With RPBE on r2SCAN geometries, we obtain for solute Ir atoms in rhodium monosilicide in Pnma (rich limits set by the pure elements or spontaneous vacancies, ignoring other compounds) (remark: the same calculation in r2SCAN missed its lab check) a Q (V_Rh mechanism, equilibrium, Rh-rich, from the most stable site) of 5.34 eV and an equilibrium E_a for Rh-vacancy-assisted diffusion from the ground-state site, Si-rich of 3.76 eV.